Simulation summary

Within WC, NiPd$_{2}$WGe$_{2}$ in P$\bar{4}$m2, tetragonal (external pressure of 12 GPa) is found to have a density of states within about 0.2 eV of the Fermi energy of 0.986 states/eV per atom.

Sr6IrO in P-31m was studied in LDA, where its density of states within about 0.2 eV of the Fermi energy equals 0.664 states/eV per atom.